With r2SCAN meta-GGA, we obtain for Zr2Rh5Si3 [Cmc21] a ΔHf of -1.00 eV atom⁻¹.
With r2SCAN meta-GGA, we obtain for Pd₃Rh₂Ti₃ [P6̄2m, no. 189] a ρλ along the worst axis of 21.2 ×10⁻¹⁶ Ω m².
With r2SCAN + spin-orbit coupling, we obtain for V2Mo3Cr2 [C2/m] a MCA constant of 0.21 MJ/m³ and a magnetic anisotropy ΔE of 0.033 meV per magnetic atom.
Calculations on YSc(BO3)2 [R-3] with r2SCAN meta-GGA yield a principal EFG component Vzz at the B site of 2.75 ×10²¹ V/m², a ηQ(B) of 0.00, a modulus of the boron nuclear quadrupole coupling e²Qq/h of 2.69 MHz, a highest nuclear quadrupole resonance frequency of boron of 1.35 MHz, a principal EFG component Vzz at the O site of -5.56 ×10²¹ V/m² and a ηQ(O) of 0.92.
With r2SCAN meta-GGA, we obtain for Cu6GaO8 [Fm-3m] a L* of 52, an a* value of -3, a CIE b* of -11 and a colour coordinate C* (CIELAB) of 12.
With r2SCAN+U, we obtain for BaFe(SeO4)2 [P-1] a density-of-states mass of conduction electrons of 0.33 m0, a conduction band effective density of states Nc at 300 K of 4.8e+18 cm^-3, a ΔE to next CB (same spin) of 1.20 eV, a ΔE from CBM to opposite-spin CBM of 0.14 eV, an effective hole mass of 19 m0 and a density of states effective mass of holes of 13 m0.
Calculations on TaTlBr₆ [C2/c, no. 15] with r2SCAN + spin-orbit coupling yield a valence-band spin splitting of 0.00 meV, a k-linear spin-splitting coefficient of the valence band of 0.00 eV Å, a conduction-electron spin splitting of 0.00 meV and a spin-splitting strength α in the conduction band of 0.00 eV Å.
Calculations on Cd₂Fr₂O₃ [C2/m, no. 12] with r2SCAN meta-GGA yield an energy above the hull (EAH) of 2 meV atom⁻¹, a crystal density of 7.55 g/cm³ and a formation energy with SOC of -1.188 eV atom⁻¹.